Relaxed structures from a DFT study of interstitial O at the Frank partial of vacancy type in Si (Fd-3m)

They can include metastable forms and reference structures, such as a clean host or a free molecule. Learned potentials proposed many of the starting structures, and made any amorphous part.

The defect in the dipole's cell (OSi616), relaxed in r2SCAN:
617
Lattice="21.269 -20.057 -2.2998 19.0102 20.057 1.6686 0 0 15.3992" pbc="T T T"
Si 31.864 -7.066 -0.556
Si 34.043 -6.066 -0.585
Si 34.056 -3.676 -0.607
Si 29.561 -3.233 -0.59
Si 36.283 -2.792 -0.622
Si 22.996 -13.386 -0.361
Si 23.025 -11.035 -0.365
Si 29.716 -10.602 -0.447
Si 25.253 -10.168 -0.394
Si 25.282 -7.813 -0.394
Si 20.737 -7.295 -0.357
Si 27.47 -6.824 -0.433
Si 20.73 -4.988 -0.352
Si 27.482 -4.459 -0.412
Si 22.931 -4.212 -0.362
Si 18.597 -1.134 -0.366
Si 18.44 -17.276 -0.338
Si 20.713 -16.523 -0.346
Si 20.74 -14.173 -0.34
Si 16.184 -13.318 -0.302
Si 16.199 -10.954 -0.294
Si 18.481 -10.338 -0.329
Si 18.498 -8.019 -0.336
Si 14.02 -6.873 -0.293
Si 14.037 -4.54 -0.329
Si 16.343 -4.166 -0.344
Si 22.759 -1.932 -0.29
Si 11.76 -9.701 -0.191
Si 11.73 -7.316 -0.162
Si 24.868 -1.109 -0.218
Si 7.357 -6.045 -0.083
Si 24.861 1.159 -0.124
Si 7.391 -3.629 -0.042
Si 9.661 -2.882 -0.047
Si 2.819 -0.38 0.042
Si 27.143 1.387 0.027
Si 7.312 0.441 0.13
Si 9.548 -0.346 0.242
Si 30.731 0.338 1.053
Si 32.968 -0.434 1.19
Si 30.738 -3.92 1.332
Si 32.911 -2.877 1.303
Si 13.18 -1.363 1.276
Si 39.703 -0.379 1.303
Si 37.456 0.395 1.279
Si 30.726 -6.342 1.376
Si 15.458 -1.136 1.432
Si 30.614 2.912 1.353
Si 32.885 3.656 1.364
Si 32.92 6.08 1.407
Si 26.37 -13.258 1.537
Si 26.397 -10.883 1.525
Si 28.579 -9.888 1.486
Si 28.614 -7.501 1.481
Si 24.122 -7.139 1.539
Si 26.305 -3.863 1.535
Si 15.437 1.128 1.528
Si 28.543 7.396 1.51
Si 28.516 9.772 1.53
Si 21.862 -17.286 1.577
Si 24.12 -16.488 1.569
Si 17.317 -14.123 1.614
Si 24.141 -14.126 1.561
Si 19.595 -13.422 1.589
Si 19.622 -11.083 1.591
Si 21.876 -10.315 1.564
Si 15.108 -10.092 1.639
Si 21.896 -7.983 1.563
Si 15.106 -7.747 1.626
Si 17.396 -7.24 1.591
Si 17.418 -4.942 1.581
Si 24.118 -4.811 1.556
Si 19.637 -4.225 1.576
Si 12.966 -3.65 1.595
Si 19.61 -1.919 1.567
Si 21.752 -1.148 1.63
Si 17.545 1.949 1.604
Si 26.263 6.909 1.617
Si 24.081 10.983 1.618
Si 24.094 13.345 1.625
Si 12.834 -10.642 1.712
Si 26.075 -1.571 1.71
Si 21.709 1.153 1.679
Si 17.362 4.227 1.679
Si 23.946 4.19 1.664
Si 12.777 4.418 1.738
Si 26.249 4.572 1.65
Si 19.561 5.006 1.671
Si 19.55 7.312 1.676
Si 14.994 7.803 1.714
Si 21.787 8.041 1.657
Si 15.026 10.162 1.715
Si 21.801 10.359 1.65
Si 17.252 11.041 1.685
Si 17.281 13.393 1.681
Si 19.536 14.187 1.662
Si 19.564 16.537 1.668
Si 21.836 17.293 1.66
Si 8.411 -6.985 1.828
Si 10.657 -6.362 1.788
Si 10.662 -3.944 1.836
Si 23.853 1.918 1.779
Si 12.804 6.795 1.753
Si 10.568 10.589 1.767
Si 3.976 -3.55 1.91
Si 6.246 -2.797 1.899
Si 3.994 2.802 1.944
Si 10.695 3.145 1.932
Si 6.23 3.66 1.935
Si 6.241 6.054 1.909
Si 8.42 7.051 1.877
Si 6.194 -0.385 2.029
Si 27.689 0.136 2.018
Si 3.957 0.409 1.979
Si 10.568 0.681 2.224
Si 29.724 -0.672 2.939
Si 12.609 -0.115 3.143
Si 34.081 0.402 3.141
Si 34.047 -3.656 3.234
Si 29.59 -3.144 3.236
Si 36.281 -2.79 3.226
Si 36.318 -0.395 3.191
Si 31.866 -7.067 3.297
Si 34.04 -6.054 3.261
Si 34.028 2.818 3.272
Si 36.298 3.569 3.261
Si 29.62 3.971 3.332
Si 31.866 7.024 3.35
Si 29.717 -10.603 3.404
Si 27.48 -6.798 3.415
Si 27.509 -4.419 3.431
Si 16.454 -1.899 3.378
Si 14.229 1.584 3.449
Si 29.622 6.398 3.387
Si 18.437 -17.276 3.512
Si 20.711 -16.523 3.504
Si 20.74 -14.172 3.509
Si 22.997 -13.383 3.489
Si 16.183 -13.321 3.548
Si 23.028 -11.031 3.484
Si 18.479 -10.34 3.521
Si 25.257 -10.16 3.455
Si 18.495 -8.022 3.513
Si 25.289 -7.801 3.455
Si 20.734 -7.298 3.493
Si 20.726 -4.991 3.498
Si 14.035 -4.544 3.52
Si 16.341 -4.168 3.505
Si 22.925 -4.216 3.49
Si 18.596 -1.135 3.482
Si 18.551 1.164 3.533
Si 25.175 7.774 3.547
Si 25.172 10.12 3.535
Si 27.441 10.688 3.469
Si 16.197 -10.958 3.556
Si 14.017 -6.878 3.556
Si 22.756 -1.936 3.559
Si 24.865 -1.115 3.631
Si 20.694 1.936 3.595
Si 27.318 3.675 3.576
Si 13.978 3.867 3.638
Si 20.654 4.242 3.592
Si 16.166 4.818 3.614
Si 22.87 4.963 3.589
Si 16.162 7.145 3.63
Si 22.888 7.261 3.579
Si 18.387 7.995 3.606
Si 18.404 10.327 3.605
Si 13.885 10.878 3.647
Si 20.657 11.1 3.58
Si 13.913 13.253 3.637
Si 20.682 13.439 3.582
Si 16.137 14.134 3.61
Si 22.958 14.144 3.558
Si 16.157 16.498 3.603
Si 18.414 17.3 3.596
Si 11.758 -9.711 3.655
Si 11.728 -7.323 3.686
Si 24.839 1.151 3.73
Si 11.669 7.487 3.691
Si 11.706 9.876 3.686
Si 7.355 -6.04 3.765
Si 7.39 -3.626 3.806
Si 9.661 -2.881 3.802
Si 9.562 6.32 3.801
Si 2.818 -0.38 3.893
Si 0.571 0.394 3.869
Si 27.116 1.383 3.888
Si 7.367 2.876 3.863
Si 9.549 3.89 3.85
Si 7.312 0.441 3.98
Si 9.548 -0.346 4.091
Si 30.735 0.359 4.925
Si 32.968 -0.429 5.042
Si 13.181 -1.364 5.125
Si 37.454 0.395 5.13
Si 30.723 -6.325 5.217
Si 30.734 -3.891 5.167
Si 32.913 -2.868 5.157
Si 39.701 -0.379 5.154
Si 30.617 2.905 5.219
Si 32.885 3.654 5.216
Si 28.579 -9.883 5.333
Si 28.616 -7.493 5.327
Si 15.459 -1.136 5.282
Si 32.918 6.075 5.258
Si 28.552 7.354 5.337
Si 21.861 -17.286 5.425
Si 24.12 -16.488 5.418
Si 24.142 -14.125 5.41
Si 19.594 -13.422 5.439
Si 26.37 -13.256 5.386
Si 19.622 -11.083 5.44
Si 26.398 -10.88 5.374
Si 21.877 -10.315 5.414
Si 21.896 -7.982 5.412
Si 17.395 -7.24 5.441
Si 24.123 -7.138 5.387
Si 17.416 -4.943 5.431
Si 24.122 -4.81 5.403
Si 19.634 -4.226 5.426
Si 26.311 -3.861 5.38
Si 12.966 -3.65 5.443
Si 19.608 -1.92 5.416
Si 15.438 1.128 5.378
Si 28.52 9.746 5.368
Si 17.316 -14.123 5.465
Si 15.107 -10.092 5.488
Si 15.105 -7.747 5.475
Si 21.749 -1.149 5.479
Si 21.702 1.152 5.532
Si 17.547 1.949 5.455
Si 17.362 4.226 5.529
Si 23.949 4.186 5.513
Si 26.253 4.567 5.503
Si 19.561 5.005 5.521
Si 26.265 6.902 5.466
Si 19.549 7.312 5.526
Si 21.786 8.04 5.506
Si 21.8 10.359 5.5
Si 17.253 11.041 5.535
Si 24.08 10.982 5.466
Si 24.094 13.345 5.474
Si 17.282 13.393 5.531
Si 19.536 14.187 5.512
Si 19.564 16.538 5.518
Si 21.836 17.293 5.51
Si 12.834 -10.642 5.562
Si 10.657 -6.362 5.635
Si 26.068 -1.574 5.563
Si 23.845 1.915 5.635
Si 12.778 4.416 5.588
Si 12.806 6.792 5.601
Si 14.995 7.802 5.564
Si 15.027 10.161 5.565
Si 10.57 10.588 5.619
Si 8.411 -6.983 5.669
Si 10.662 -3.944 5.684
Si 6.246 -2.797 5.749
Si 8.421 7.051 5.727
Si 3.976 -3.55 5.76
Si 3.958 0.409 5.829
Si 3.995 2.802 5.794
Si 10.695 3.144 5.782
Si 6.231 3.66 5.785
Si 6.241 6.053 5.759
Si 6.195 -0.385 5.879
Si 27.685 0.127 5.869
Si 10.568 0.68 6.074
Si 29.72 -0.674 6.794
Si 36.315 -0.395 7.044
Si 12.609 -0.116 6.993
Si 34.077 0.402 6.997
Si 31.869 -7.071 7.132
Si 34.041 -6.054 7.108
Si 34.049 -3.656 7.085
Si 29.591 -3.148 7.088
Si 36.282 -2.79 7.077
Si 34.026 2.819 7.126
Si 36.297 3.569 7.113
Si 29.717 -10.603 7.249
Si 16.456 -1.897 7.228
Si 29.621 3.971 7.193
Si 29.621 6.398 7.238
Si 31.865 7.025 7.199
Si 22.997 -13.383 7.338
Si 23.028 -11.031 7.333
Si 25.257 -10.16 7.304
Si 25.29 -7.8 7.304
Si 20.735 -7.297 7.342
Si 27.48 -6.797 7.264
Si 20.727 -4.991 7.346
Si 27.508 -4.419 7.279
Si 22.926 -4.216 7.337
Si 18.598 -1.134 7.333
Si 14.229 1.583 7.298
Si 27.44 10.69 7.302
Si 18.439 -17.275 7.362
Si 20.712 -16.522 7.353
Si 20.741 -14.172 7.359
Si 16.183 -13.318 7.398
Si 16.198 -10.955 7.405
Si 18.48 -10.339 7.37
Si 18.496 -8.02 7.362
Si 14.019 -6.873 7.405
Si 14.036 -4.541 7.37
Si 16.342 -4.166 7.355
Si 22.75 -1.936 7.408
Si 18.55 1.165 7.385
Si 20.693 1.936 7.449
Si 27.32 3.668 7.431
Si 20.655 4.242 7.442
Si 22.872 4.962 7.437
Si 22.888 7.261 7.427
Si 25.176 7.773 7.395
Si 25.172 10.119 7.382
Si 20.657 11.1 7.43
Si 20.683 13.438 7.432
Si 22.959 14.144 7.407
Si 18.413 17.301 7.445
Si 11.759 -9.702 7.502
Si 11.729 -7.316 7.534
Si 24.857 -1.116 7.481
Si 13.978 3.867 7.488
Si 16.167 4.817 7.464
Si 16.163 7.143 7.48
Si 11.671 7.483 7.539
Si 18.387 7.994 7.456
Si 11.71 9.87 7.533
Si 18.405 10.327 7.455
Si 13.885 10.881 7.494
Si 13.912 13.259 7.482
Si 16.137 14.135 7.459
Si 16.156 16.499 7.451
Si 7.357 -6.045 7.614
Si 24.84 1.15 7.582
Si 9.562 6.318 7.65
Si 7.391 -3.629 7.656
Si 9.662 -2.882 7.652
Si 2.819 -0.38 7.742
Si 0.571 0.394 7.718
Si 27.119 1.373 7.74
Si 7.367 2.875 7.713
Si 9.55 3.889 7.7
Si 7.313 0.44 7.83
Si 9.548 -0.347 7.941
Si 30.719 0.345 8.79
Si 32.96 -0.432 8.896
Si 30.745 -3.931 9.001
Si 32.912 -2.878 9.009
Si 13.181 -1.364 8.975
Si 39.702 -0.379 9.003
Si 37.456 0.396 8.979
Si 30.731 -6.35 9.055
Si 15.46 -1.136 9.132
Si 30.613 2.917 9.089
Si 32.884 3.658 9.068
Si 32.918 6.081 9.109
Si 26.37 -13.258 9.235
Si 26.397 -10.883 9.223
Si 28.579 -9.888 9.18
Si 28.616 -7.501 9.173
Si 24.123 -7.139 9.236
Si 26.306 -3.865 9.227
Si 15.436 1.128 9.229
Si 28.54 7.4 9.164
Si 28.514 9.774 9.206
Si 21.861 -17.287 9.275
Si 24.12 -16.489 9.268
Si 17.318 -14.119 9.314
Si 24.141 -14.126 9.26
Si 19.596 -13.42 9.288
Si 19.624 -11.08 9.289
Si 21.878 -10.314 9.263
Si 15.114 -10.08 9.337
Si 21.897 -7.982 9.261
Si 15.11 -7.738 9.324
Si 17.4 -7.234 9.29
Si 17.42 -4.938 9.28
Si 24.119 -4.811 9.251
Si 19.638 -4.222 9.275
Si 12.966 -3.65 9.293
Si 19.61 -1.917 9.268
Si 21.752 -1.147 9.331
Si 17.545 1.949 9.306
Si 26.264 6.905 9.314
Si 21.801 10.359 9.349
Si 24.081 10.983 9.315
Si 24.094 13.345 9.323
Si 12.84 -10.623 9.409
Si 26.056 -1.578 9.414
Si 21.708 1.153 9.384
Si 17.362 4.227 9.379
Si 23.95 4.188 9.363
Si 12.777 4.417 9.438
Si 26.254 4.566 9.355
Si 19.562 5.006 9.37
Si 19.55 7.312 9.376
Si 14.995 7.802 9.412
Si 21.788 8.04 9.355
Si 15.027 10.16 9.412
Si 17.253 11.041 9.385
Si 17.282 13.394 9.381
Si 19.536 14.187 9.361
Si 19.563 16.538 9.367
Si 21.836 17.293 9.36
Si 8.412 -6.985 9.523
Si 10.658 -6.362 9.486
Si 10.662 -3.944 9.535
Si 23.852 1.917 9.49
Si 12.805 6.793 9.452
Si 10.571 10.585 9.46
Si 3.977 -3.55 9.61
Si 6.247 -2.799 9.598
Si 3.995 2.801 9.643
Si 10.695 3.143 9.632
Si 6.231 3.66 9.634
Si 6.241 6.053 9.608
Si 8.421 7.051 9.575
Si 6.195 -0.386 9.729
Si 27.683 0.111 9.724
Si 3.958 0.408 9.679
Si 10.568 0.68 9.924
Si 29.693 -0.804 10.599
Si 12.608 -0.116 10.843
Si 34.077 0.403 10.846
Si 34.054 -3.677 10.928
Si 29.583 -3.226 10.911
Si 36.281 -2.792 10.926
Si 36.315 -0.394 10.891
Si 31.865 -7.068 10.988
Si 34.043 -6.067 10.954
Si 34.028 2.828 10.978
Si 36.299 3.571 10.962
Si 29.603 4.111 11
Si 31.869 7.05 11.044
Si 29.716 -10.603 11.1
Si 27.475 -6.817 11.111
Si 27.495 -4.449 11.125
Si 16.456 -1.897 11.078
Si 14.228 1.583 11.149
Si 29.607 6.489 11.064
Si 18.438 -17.277 11.211
Si 20.711 -16.523 11.203
Si 20.74 -14.173 11.208
Si 22.996 -13.385 11.188
Si 16.202 -13.287 11.248
Si 23.026 -11.034 11.183
Si 18.491 -10.326 11.22
Si 25.255 -10.166 11.154
Si 18.504 -8.01 11.212
Si 25.284 -7.809 11.153
Si 20.741 -7.29 11.192
Si 20.732 -4.985 11.197
Si 14.037 -4.54 11.22
Si 16.343 -4.166 11.205
Si 22.931 -4.211 11.188
Si 18.598 -1.134 11.184
Si 18.551 1.165 11.235
Si 25.177 7.778 11.244
Si 25.172 10.123 11.232
Si 27.442 10.688 11.158
Si 16.212 -10.932 11.255
Si 14.02 -6.873 11.256
Si 22.756 -1.931 11.261
Si 24.863 -1.11 11.338
Si 20.693 1.937 11.298
Si 27.328 3.682 11.286
Si 13.977 3.867 11.338
Si 20.655 4.243 11.292
Si 16.166 4.818 11.314
Si 22.872 4.964 11.287
Si 16.162 7.145 11.33
Si 22.889 7.262 11.277
Si 18.387 7.995 11.305
Si 18.405 10.327 11.305
Si 13.886 10.877 11.341
Si 20.657 11.099 11.279
Si 13.913 13.252 11.328
Si 20.683 13.438 11.281
Si 16.137 14.134 11.308
Si 22.959 14.143 11.257
Si 16.157 16.499 11.301
Si 18.414 17.3 11.295
Si 11.76 -9.701 11.355
Si 11.73 -7.315 11.386
Si 24.865 1.158 11.431
Si 11.669 7.487 11.389
Si 11.706 9.875 11.382
Si 7.357 -6.045 11.465
Si 7.391 -3.629 11.506
Si 9.662 -2.882 11.502
Si 9.55 3.89 11.549
Si 9.562 6.32 11.499
Si 2.819 -0.38 11.592
Si 0.572 0.393 11.568
Si 27.15 1.38 11.594
Si 7.367 2.875 11.562
Si 7.312 0.44 11.679
Si 9.548 -0.346 11.791
Si 30.725 0.017 12.618
Si 33.007 -0.498 12.741
Si 13.181 -1.364 12.825
Si 37.455 0.394 12.828
O 30.412 1.623 12.822
Si 30.722 -6.342 12.916
Si 30.726 -3.916 12.87
Si 32.927 -2.92 12.858
Si 39.702 -0.38 12.852
Si 30.628 3.253 12.931
Si 32.936 3.736 12.922
Si 28.578 -9.889 13.032
Si 28.613 -7.503 13.026
Si 15.459 -1.136 12.982
Si 32.941 6.138 12.959
Si 28.545 7.392 13.042
Si 21.861 -17.287 13.125
Si 24.12 -16.489 13.118
Si 24.141 -14.127 13.11
Si 19.596 -13.421 13.139
Si 26.37 -13.259 13.086
Si 19.624 -11.081 13.14
Si 26.396 -10.884 13.074
Si 21.878 -10.315 13.114
Si 21.897 -7.982 13.112
Si 17.401 -7.234 13.141
Si 24.124 -7.139 13.087
Si 17.421 -4.937 13.131
Si 24.123 -4.811 13.102
Si 19.639 -4.221 13.125
Si 26.312 -3.867 13.079
Si 12.966 -3.65 13.144
Si 19.61 -1.916 13.118
Si 15.436 1.129 13.079
Si 28.518 9.77 13.07
Si 17.318 -14.12 13.163
Si 15.116 -10.079 13.189
Si 15.111 -7.737 13.176
Si 21.752 -1.146 13.182
Si 21.712 1.155 13.231
Si 17.544 1.949 13.155
Si 17.362 4.228 13.229
Si 23.948 4.191 13.213
Si 26.25 4.58 13.2
Si 19.561 5.006 13.22
Si 26.264 6.915 13.165
Si 19.55 7.313 13.226
Si 21.788 8.041 13.206
Si 21.801 10.36 13.199
Si 17.253 11.041 13.235
Si 24.081 10.983 13.166
Si 24.094 13.345 13.174
Si 17.282 13.393 13.231
Si 19.536 14.187 13.211
Si 19.564 16.537 13.217
Si 21.837 17.293 13.21
Si 12.842 -10.621 13.265
Si 10.658 -6.361 13.337
Si 26.075 -1.577 13.263
Si 23.856 1.919 13.332
Si 12.777 4.418 13.288
Si 12.804 6.795 13.302
Si 14.994 7.803 13.263
Si 15.026 10.162 13.263
Si 10.569 10.587 13.314
Si 8.412 -6.985 13.375
Si 10.662 -3.944 13.385
Si 6.247 -2.798 13.449
Si 8.42 7.051 13.425
Si 3.977 -3.55 13.46
Si 3.958 0.408 13.529
Si 3.995 2.801 13.493
Si 10.695 3.145 13.481
Si 6.231 3.66 13.484
Si 6.241 6.053 13.458
Si 6.195 -0.386 13.579
Si 27.707 0.107 13.57
Si 10.568 0.68 13.773
Si 29.692 -0.828 14.532
Si 36.317 -0.395 14.742
Si 12.608 -0.115 14.693
Si 34.079 0.398 14.689
Si 34.032 2.824 14.822
Si 36.302 3.569 14.813
Si 16.455 -1.897 14.928
Si 29.61 4.1 14.932
Si 31.872 7.054 14.907
Si 14.227 1.584 14.999
Si 29.614 6.481 14.967
Si 27.442 10.688 15.015
Si 18.552 1.165 15.083
Si 20.695 1.937 15.145
Si 27.322 3.69 15.124
Si 20.655 4.243 15.141
Si 22.871 4.964 15.137
Si 22.888 7.263 15.128
Si 25.175 7.779 15.097
Si 25.172 10.123 15.084
Si 20.657 11.099 15.13
Si 20.683 13.438 15.131
Si 22.959 14.143 15.107
Si 18.414 17.3 15.145
Si 13.977 3.868 15.188
Si 16.166 4.819 15.164
Si 16.162 7.145 15.18
Si 11.669 7.487 15.24
Si 18.387 7.995 15.155
Si 11.706 9.876 15.234
Si 18.404 10.327 15.155
Si 13.885 10.879 15.194
Si 13.912 13.255 15.182
Si 16.136 14.134 15.159
Si 16.157 16.498 15.151
Si 9.561 6.32 15.35
Si 0.571 0.393 15.417
Si 7.367 2.876 15.412
Si 9.549 3.891 15.4
